Calculated properties

* ordered TaSb0.25As0.75 (space group Pmm2): r2SCAN+rVV10 net spin moment 0.00 μB per atom
* Ti3SrO7 (space group C2/c): r2SCAN enthalpy of formation -3.35 eV per atom
* NiLa4SrS4 (space group Cmcm): PBEsol net spin moment 0.00 μB per atom
* MnAsO4 (manganese(III) arsenate) (space group P21/c): r2SCAN enthalpy of formation -1.65 eV per atom
* Ti2CO (space group I41/amd): r2SCAN density ρ 5.13 g/cm³, signed distance to the hull of all other phases (positive above) 26 meV per atom, D(EF) 0.38 per eV per atom
* AlGe2AsO8 (space group C2/c): G0W0 with spin-orbit coupling calculated VBM–CBM gap 4.91 eV
* GaCu4Sc (space group F-43m): LDA shear modulus G 68 GPa, Young modulus 178 GPa
* SnFe5Y (space group P4/nmm): r2SCAN (remark: the magnetic order is undecided) net spin moment 0.00 μB per atom